Simulation summary

crystal & system & method & ionization energy [eV] \\
\hline
Hf2S3Se & sheet, +1.5% uniaxial strain in its plane, at right angles to a shortest lattice vector & PBE & 6.01 \\
BeAl2S4 & sheet & SCAN & 5.38 \\